Simulation summary

Compound  Space group  Functional  Result
monoclinic Rh4Ge3P  Pm, monoclinic  DFT (r2SCAN)  number of 3p electrons per phosphorus atom in filled states 3.3; occupied P 3p band centre relative to E_F -4.74 eV
TaRh6In5  Cmmm  DFT (r2SCAN)  number of 5p electrons per indium atom in filled states 2.1; occupied In 5p band centre relative to E_F -4.19 eV